Q: What does rev-vdW-DF2 give for the band of the Zn-O stretch of OH bonded to Zn (mixed with the Zn-O stretch of O bonded to Si and Zn; motion of the slab's own bonds; one mode per cell) at the reacting site before the step Zn-O-H* + Hf(NMe2)4 → Zn-O-Hf(NMe2)3* + HNMe2 (earlier: ZnMe2 binds at O-H and loses Me as CH4, then H2O replaces the grafted group's Me with OH, releasing CH4) on Q³ α-cristobalite SiO2(101) surface (4.9 SiOH nm⁻²) (simulation cell of 1.6 nm²) (remark: not checked against measurements; less sure, as it couples to atoms that were held)?
A: The infrared intensity (per cell, field normal to the surface) is 3.6 km/mol.